Simulation summary

HSE06 gives a Si vacancy near the interface of nitrided SiO2 on the polar faces of 4H-SiC (3.2 Å into the 4H-SiC from interface 1, the Si face, (0001), of 4H-SiC against nitrided SiO2, at a site bonded to 4 C) (remark: one site in one model; shallow levels aren't counted; the defect moves or rebonds away from this site; its rebonding leaves an atom further out short of a bond; a broken-symmetry spin state) a stable charge with the Fermi level at the VBM of 4H-SiC of 2 e and a stable charge with the Fermi level at the CBM of 4H-SiC of -3 e.
HSE06 gives interstitial O near the interface of Al2O3 on 4H-SiC(0001) (5.2 Å into the amorphous Al2O3 from interface 2, the C face, (000-1), of 4H-SiC against Al2O3, bonded to 2 Al at charge 0, bonded to 3 Al at charge -2) (remark: one site in one model; shallow levels aren't counted; the defect moves or rebonds away from this site; its depth differs with its charge) a stable charge with the Fermi level at the VBM of 4H-SiC of 0.00 e and a stable charge with the Fermi level at the CBM of 4H-SiC of -2 e.